compound	space group	theory	result
Y₃Mg₁₁	Immm, orthorhombic	DFT (r2SCAN)	imaginary dielectric function ε2 (interband only) at 3 eV 9.5; imaginary dielectric function ε2 (interband only) at 5 eV 2.5
Hf6PdCu	I4/mmm	DFT (r2SCAN)	Hf 5d electron count per atom (filled states) 3.1; Hf 5d-band center vs. EF (occupied states) -1.66 eV; Pd 4d electron count per atom (filled states) 9.2; Pd 4d-band center vs. EF (occupied states) -3.90 eV; Cu 3d electron count per atom (filled states) 9.7; Cu 3d-band center vs. EF (occupied states) -3.36 eV
Tl2GaTiCl6	P-1	r²SCAN+U+rVV10	net magnetization 0.043 T
Li₆CdTl₅	Immm, orthorhombic	DFT (r2SCAN)	Fermi-level DOS including spin-orbit effects 0.31 per eV per atom